First-principles data

crystal; system; functional; remark; reactive chemisorption energy, gas-phase reference (negative = exothermic) [eV]
Cl2 on clean Al(111); coverage 0.91 per nm², reacted: split into 2 × Cl (on Al), 1 Cl-Cl bond opened; RPBE; the same calculation in r2SCAN+rVV10 missed its lab check; -3.97
SiH3(NiPr2) on clean AlN(10-10); coverage 1.08 per nm², reacted: split into SiC6H16N (on Al and N) and H (on Al), 1 Si-H bond opened; HSE06-D3//r2SCAN+rVV10; "not checked against measurements; other products may be lower"; -4.03
SiH2Cl2 adsorbed on Ir(111), with a quarter layer of O in fcc hollows (2×2); coverage 0.98 per nm², reacted: split into SiHCl (on Ir and O), OH (with O from the surface, unbound) and Cl (on Ir), 1 Si-H and 1 Si-Cl bonds opened; vdW-DF2; "not checked against measurements; other products may be lower"; -2.08
atomic S adsorbed on α-cristobalite SiO2(101) with 4.9 single silanols per nm²; coverage 0.61 per nm², reacted: SOH (with OH from the surface, on Si); r2SCAN+rVV10; "this method missed its lab check; other products may be lower"; -1.46
XeF2 adsorbed on bare α-Al2O3(0001); coverage 0.73 per nm², reacted: split into Xe (on Al) and 2 × F (on Al), 2 Xe-F bonds opened; HSE06-D3//r2SCAN+rVV10; "not checked against measurements; other products may be lower"; -3.32
C2H2 adsorbed on Si(100)-(2×1), with one OH and one H on each dimer, and every OH on the same side of the row; coverage 0.85 per nm², reacted: 2 of its C on 1 Si, inserted into a surface bond, and in the surface 1 Si-Si bond opened; r2SCAN+rVV10; "not checked against measurements; other products may be lower"; -2.21
N2H4 adsorbed on TiN(111) with a full monolayer of O at the next N lattice sites and 1/3 ML H bonded to the O; coverage 1.08 per nm², reacted: N2H5 (with H from the surface, unbound); vdW-DF2; "not checked against measurements; an idealized termination; other products may be lower"; -0.72
H2Se on a β-Si3N4(0001) substrate with NH2 and NH areal densities of 6.0 and 6.0 nm⁻², respectively; coverage 0.67 per nm², reacted: split into SeH (unbound) and H (on N), 1 Se-H bond opened; HSE06-D3//r2SCAN+rVV10; "not checked against measurements; other products may be lower"; -0.51
GaMe3 adsorbed on fluorinated bixbyite In2O3(111), with 3.4 bridging F per nm²; coverage 0.56 per nm², reacted: split into GaC2H6 (on O) and CH3 (on O), 1 Ga-C bond opened; r2SCAN+rVV10; "not checked against measurements; electrons probably enter the slab's conduction band, so it's sensitive to the cell and method; other products may be lower"; -1.44
SiMe3Cl adsorbed on hydroxylated monoclinic HfO2(-111), with 2.3 terminal OH and 2.3 bridging OH per nm²; coverage 0.76 per nm², reacted: split into SiC3H9 (on O) and Cl (on Hf), 1 Si-Cl bond opened; ωB97M-V//r2SCAN+rVV10; "not checked against measurements; other products may be lower"; -1.98
GaEt3 adsorbed on bare CoSi2(111), ending in a Si-Co-Si trilayer; coverage 0.91 per nm², reacted: split into GaC4H10 (on Co and Si) and C2H5 (on Si), 1 Ga-C bond opened; rev-vdW-DF2; "not checked against measurements; other products may be lower"; -2.33
adsorbed HCl on a fluorinated wz-ZnO (10-10) surface carrying 11.9 F atoms per nm²; coverage 0.75 per nm², reacted: split into Cl (on Zn) and H (on O), 1 Cl-H bond opened; RPBE-D3//r2SCAN+rVV10; "not checked against measurements; the surface is metastable, as it has a lower form; other products may be lower"; -1.13